Calculated properties

At the PBE+D3 level, LiInO2 (I41/amd) shows a frequency of the lowest Γ-point optical mode (negative values denote imaginary frequencies) of 103.4 cm-1.
According to PBE, ordered Ga0.5Al0.5Bi (P-4m2, No. 115) (+1.5% shear strain between [100] and [001]) has a frequency of the lowest Γ-point optical mode (negative values denote imaginary frequencies) of 35.05 cm-1.
According to MACE-MPA-0 (machine-learned potential), NaAuC2N2 (R-3) has a frequency of the lowest Γ-point optical mode (negative values denote imaginary frequencies) of 38.54 cm-1.
At the MACE-MPA-0 (machine-learned potential) level, InMn2CuTe4 (I-42m, No. 121) shows a frequency of the lowest Γ-point optical mode (negative values denote imaginary frequencies) of 51.05 cm-1.
At the PET-OMat-S (machine-learned potential) level, Sr2ZrTiO6 (P4/mmm) (at 15 GPa) shows a frequency of the lowest Γ-point optical mode (negative values denote imaginary frequencies) of -190.0 cm-1.
According to MACE-MPA-0 (machine-learned potential), ordered HgSe0.25Te0.75 (P-4m2, No. 115) has a frequency of the lowest Γ-point optical mode (negative values denote imaginary frequencies) of 21.62 cm-1.
At the PET-OMAD-S (machine-learned potential) level, ordered In0.2Al0.8Sb (R3m, No. 160) shows a frequency of the lowest Γ-point optical mode (negative values denote imaginary frequencies) of 30.14 cm-1.
At the PBEsol level, ScInN2 (R-3m) (-2% biaxial strain in the (10-10) plane) shows a frequency of the lowest Γ-point optical mode (negative values denote imaginary frequencies) of 143.3 cm-1.
At the rigid-ion Morse (force field) level, ZnCaO2 (P-4m2, No. 115) (-0.75% biaxial strain in the (001) plane) (remark: doubtful: it relaxed to a cell whose proportions differ from the given one's by over 8%) shows a frequency of the lowest Γ-point optical mode (negative values denote imaginary frequencies) of 171.5 cm-1.
At the PBE+D3 level, ordered In0.5Ga0.5Se (P63mc, No. 186) shows a frequency of the lowest Γ-point optical mode (negative values denote imaginary frequencies) of 18.07 cm-1.
According to PET-OMat-S (machine-learned potential), PbZnPSb (Pmm2, No. 25) has a frequency of the lowest Γ-point optical mode (negative values denote imaginary frequencies) of 45.38 cm-1.
According to MACE-MPA-0 (machine-learned potential), SnPbSTe (Pmm2, No. 25) has a frequency of the lowest Γ-point optical mode (negative values denote imaginary frequencies) of -57.25 cm-1.